Computed values

According to mBJ, Cu2 Ga1 O4 Sc1 (space group C2/m, No. 12) has an electron effective mass m* of 0.62 m_0.